Calculated properties

hafnium zirconate in Pc, monoclinic, complex formed by a La-on-Zr substitution and an Y-on-Zr substitution (La_Zr–Y_Zr), alloy with ordered site occupancy
functional: hybrid DFT (HSE06)
total magnetisation (charge state 0): 0 μ_B
total magnetisation (charge state -2): 0 μ_B

TlAg2RhCl8 in P2/m
functional: r²SCAN+rVV10
average volume per atom: 23.4 Å³/atom